RPBE + Boltzmann transport with electron-phonon scattering predicts that LiIrGa2 (Fm-3m, cubic) (remark: the same calculation in r2SCAN missed its lab check) has a resistivity due to electron-phonon scattering at 295 K of 20.0 μΩ cm and an EMFP at 295 K (ρλ product / phonon-limited resistivity) of 4.14 nm.
r²SCAN+rVV10 predicts that a Pca2_1 Hf0.5Zr0.5O2(111) ferroelectric capacitor with Rh(111) electrodes under short-circuit boundary conditions (film thickness 6 cation planes, chemically ordered alloy, face-centered cubic rhodium strained in-plane to match the film, atomically sharp interfaces, single-domain state, P measured from cubic fluorite) (remark: not checked against measurements) has an out-of-plane polarization at the film center normalized to the bulk value of 105 %.
LC-ωPBE-D3(BJ)/SMD//B3LYP-D4 gives the aqueous cleavage of the Ge-Si bond of GeH(OH)2-SiH3 (a cluster model of SiGe) by F⁻ (3 further explicit waters, etchant at 1 mol/L, associative path) (remark: this method missed its lab check) a ΔGRC relative to isolated reactants (T = 25 °C) of 27.1 kJ mol⁻¹, a first transition-state free energy referenced to the reactants at infinite separation (germanium–fluorine bond formation, 25 °C) of 47.8 kJ mol⁻¹, a relative free energy ΔG of the adduct IM1 at 25 °C (separated reactants taken as zero) of 38.8 kJ mol⁻¹, a Gibbs free energy of TS2 (Ge–Si bond cleavage) relative to the separated reactants at 25 °C of 149.5 kJ mol⁻¹, a Gibbs energy of the 2nd intermediate with respect to the infinitely separated reactants at 25 °C (bond ruptured, new group attached to the centre) of 141.6 kJ mol⁻¹ and a free energy of the H-transfer transition state TS3 relative to the isolated reactants at 25 °C of 145.9 kJ mol⁻¹.
rev-vdW-DF2 gives cyclopentadienyl on NiSi(111) with mixed Ni–Si termination (periodic surface cell of 1.54 square nanometres) (remark: not checked against measurements) an average formation energy per adsorbate with respect to CH4 and H2 gases, 0.6 adsorbates/nm² of 4.24 eV, an average formation energy per adsorbate with respect to CH4 and H2 gases, 1.3 adsorbates/nm² of 4.28 eV, an average formation energy per adsorbate with respect to CH4 and H2 gases, 1.9 adsorbates/nm² of 4.32 eV and an average formation energy per adsorbate with respect to CH4 and H2 gases, 2.6 adsorbates/nm² of 4.35 eV.
r²SCAN+rVV10 predicts that Sn(NMe2)4 adsorbed on bare Co(0001) (molecularly adsorbed at 0.68 per nm²) (remark: at best metastable, as a reacted form is lower in r2SCAN+rVV10) has a shortest adsorbate–surface Sn–Co distance of 2.77 angstrom, a shortest adsorbate–surface N–Co distance of 2.16 angstrom, a largest Sn-N bond length change upon adsorption of 0.149 angstrom and a largest C-N bond length change upon adsorption of 0.017 angstrom.
ωB97M(2)//PBE0-D3(BJ) gives the gas-phase reaction WCp(CO)2(NO) → WCp(CO)(NO) + CO (remark: this method missed its lab check; a ground state's spin is unsure) a bond dissociation energy at 298 K (as an enthalpy) of 254.0 kJ mol⁻¹.
HISS predicts that an O monovacancy with additional H and F near the interface of amorphous InGaZnO4 capped with amorphous SiO2 (model 2) (in the amorphous SiO2, 1.7 Å away from interface 1) (remark: one site in one model; not checked against measurements) has a binding energy (positive if bound) relative to a free H atom and a free F atom (charge 0 before and after) of 9.39 eV and a binding energy (positive if bound) relative to a free H atom and a free F atom (Fermi level at the CBM of amorphous InGaZnO4) of 9.39 eV.
DFT-r2SCAN gives Ta_Rh at the Σ5 (310)[001] STGB of CsCl-type RhAl (solute at the most compressed Rh site of the GB, 1 atom per 0.84 nm²) (remark: not checked against measurements) a solute binding energy relative to a substitutional site in bulk RhAl, negative if bound of -0.15 eV.
DFT-r2SCAN gives an O atom (bonded to 3 In and 1 Ga; 2.90 Å from the defect) at an O vacancy holding one H (charge +1; as H on metal; the missing O was bonded to 2 In and 1 Ga; nearest metals In at 2.1 Å, In at 2.1 Å, Ga at 2.8 Å, Zn at 3.7 Å and Ga at 3.9 Å) in amorphous In-Ga-Zn-O (In:Ga:Zn = 2:1:1) (remark: not checked against measurements; a learned potential made the glass; includes a lasting rearrangement of the glass; without the cell's charged background, about 0.2 eV higher per unit of positive charge; with the core hole its sign may differ) an O 1s XPS binding energy shift (initial-state approximation) referenced to the mean of all O sites in the defect-free film of 0.61 eV and an initial-state O 1s core-level binding energy shift relative to the same atom in the defect-free structure of 0.22 eV.
DFT (LDA) gives polar o-Hf0.5Zr0.5O2 co-doped on the cation sublattice with Ga (9.38%) and V (9.38%) (zero stress, single Hf13Zr13Ga3V3O64 SQS, single domain, axis 1 ∥ long axis, axis 3 ∥ P (fluorite reference)) (remark: not checked against measurements) a stiffness coefficient C11 of 310 GPa, a stiffness coefficient C22 of 361 GPa, a stiffness coefficient C33 of 356 GPa, a stiffness coefficient C23 of 127 GPa, a stiffness coefficient C13 of 104 GPa and a stiffness coefficient C12 of 138 GPa.
PBEsol (partly with r²SCAN force constants) + T-matrix and Boltzmann transport predicts that Hf on C's site in 3C-SiC (F-43m) (neutral, Hf relaxed off the site, like an interstitial beside a vacancy, 1e20 defects/cm³, 300 K, relaxation-time approximation) (remark: the same calculation in r2SCAN missed its lab check; may not be converged in the phonon mesh; from a small supercell, whose images affect the defect strongly) has a frequency below which phonons contribute 50% of κL of 3.9 THz and a phonon mean free path Λ corresponding to a normalized cumulative thermal conductivity of 50% of 180 nm.
r²SCAN+rVV10 predicts that B-substituted wurtzite Al0.75Sc0.25N (2.08% cation-site substitution) (σ = 0, single SQS configuration, Al35Sc12BN48) has an average Born effective charge of N perpendicular to the c axis of -2.70 e and an average Born effective charge of N along the c axis of -2.86 e.